Computed values

Crystal, Space group, Case, Theory, Remark, Vacuum work function [eV]
CuAl, C2/m, "(001) surface, outer planes as cut: AlCu/Al/Cu/Cu at depths of 0.0/0.1/1.3/1.4 Å, axes: 12.1 × 4.1 × 6.9 Å", optB88-vdW//rev-vdW-DF2, not checked against measurements, 4.10